DFT results

At the DFT-PBEsol level, Sr2Sc2O5 (010) in C2/m (6.2 Å film) shows a conduction band minimum below the vacuum level of 1.29 eV.
At the rMS-RPBEl level, Ga substituting for Mo in TaWMo2Se8 in Imm2 (1 in 4) (remark: doubtful: the cells may differ in a second way, such as a distortion that only some of them made, so their differences needn't come from the stated change) shows an electronic DOS in a window of about ±0.4 eV centered on the Fermi energy of 0.457 states/eV per atom.